| Formula | Space group | Case | Theory | Result |
|---|---|---|---|---|
| hexagonal Li2CoSi3 | P63/mmc, #194 | - | DFT-r2SCAN | cell volume per atom 13.0 Å^3/atom |
| orthorhombic Na3SnBi2 | Fmmm, #69 | - | r2SCAN+rVV10 | E_form -0.33 eV atom⁻¹ |
| orthorhombic ScSbO4 | P21212, #18 | - | DFT-r2SCAN | calculated smallest direct gap 2.98 eV |
| cubic Ba4HfBi4 | P-43n, #218 | - | r2SCAN+rVV10 | cell volume per atom 43.1 Å^3/atom |
| orthorhombic Pd5Au7 | Imm2, #44 | - | DFT-r2SCAN | ρ_calc 16.15 g/cm³; energy relative to competing phases 3 meV atom⁻¹; atomization energy per atom 3.81 eV atom⁻¹; total density of states (TDOS) at E_F 0.31 per eV per atom |
| TiCrRe2 | Fm-3m | - | DFT-r2SCAN | total magnetic moment per atom 0.00 μB per atom |
| trigonal ScCuZnP2 | P3m1, #156 | - | DFT-HSE06 | calculated VBM–CBM gap 0.48 eV |
| monoclinic Cu2CdSiTeS3 | Cm, #8 | - | phonons at Γ and the response to a field (r2SCAN) | static dielectric constant used in AMSET 10.6; effective polar phonon energy 26 meV |
| (10-12)-oriented hexagonal Hf2InP surface | P63/mmc, #194 | - | DFT-r2SCAN | vacuum work function 3.55 eV |
| orthorhombic Rb4Li6Mg5H7F13 | Pmmm, #47 | - | r2SCAN+rVV10 | bulk modulus B_0 62 GPa |
| Cu2Ta4O11 | Cc | (010) surface | r2SCAN+U | surface energy γ 1.09 J m⁻² |
| monoclinic Ti6IrNbO16 | C2/m, #12 | - | DFT-r2SCAN | E_form -2.97 eV atom⁻¹ |